Calculated properties

Calculations on ScMnB₄ (Pbam, No. 55) with r2SCAN meta-GGA yield a formation enthalpy of -0.71 eV atom⁻¹.

With HSE06 hybrid DFT, we obtain for BaSrCu2TeSeF2 (P4/nmm) a mean atomic volume of 20.9 Å³ per atom.

Calculations on LaAc₃O₃(O₂)₃ (R3c, No. 161) with HSE06 hybrid DFT yield a net magnetization of 0.00 Bohr magnetons per atom.

Calculations on In8As7NS32 (P-4) with HSE06 hybrid DFT yield a calculated Eg of 2.59 eV.